First-principles data

Q: What does HSE06 give for Ge on Zr's site next to Y on Zr's site in monoclinic ZrO2 (space group P21/c) (charge 0, spin 1/2, about C1 symmetry, nucleus: O with 3 Zr at 2.05 to 2.17 Å, 2.74 Å from the atom with the most spin) (remark: a lower, rearranged state exists)?
A: The principal component of A(¹⁷O) with the smallest absolute value is 0.31 MHz, the ¹⁷O A-tensor eigenvalue of intermediate magnitude is 0.36 MHz, the ¹⁷O principal hyperfine coupling constant (largest in magnitude) is -8.96 MHz and the A_iso^core(¹⁷O) is 2.43 MHz.